First-principles data

Formula; Case; Method; Remark; Et − EV (+2/0, m-HfO₂) [eV]; Et − EV (0/-2, m-HfO₂) [eV]
O vacancy with 2 Al in place of 2 Hf beside it near the interface of monoclinic HfO2(001) on amorphous SiO2; 0.7 Å from interface 1 in m-HfO₂; r²SCAN; "one site in one model; the same calculation in HSE06 missed its lab check"; 0.48; 4.55